crystal & symmetry & case & method & Seebeck coefficient at 900 K and a carrier concentration of 1e+18 cm⁻³ [μV/K] & Seebeck coefficient at 900 K and a carrier concentration of 1e+19 cm⁻³ [μV/K] & Seebeck coefficient at 900 K and a carrier concentration of 1e+20 cm⁻³ [μV/K] & Seebeck coefficient at 900 K and a carrier concentration of 1e+21 cm⁻³ [μV/K] \\
\hline
tetragonal Zr3SnO8 & I-42m & n-type carriers & r2SCAN + SOC & -771 & -573 & -378 & -194 \\